Computed values

reaction Ru(C2H5)Cp(CO)2* → Ru(C2H4)Cp(CO)2* + H* on Ru(10-15) precovered with 8.9 O per nm², A = 1.69 nm² by rev-vdW-DF2 (remark: this method missed its lab check on clean surfaces' barriers; the layer has a lower arrangement that the search missed; the layer rearranges into a higher form than its reference, and a lower one may exist; the search may have missed a lower arrangement of the layer; further bonds break past the saddle) -> E_a,app (from the gas-phase reactant) -0.54 eV